Simulation summary

| Compound | Space group | Method | Bulk modulus [GPa] |
|---|---|---|---|
| La$_4$Ru | I4$_1$/amd | r²SCAN | 31 |
| nevskite (BiSe) | P-3m1 | r2SCAN+rVV10 | 36 |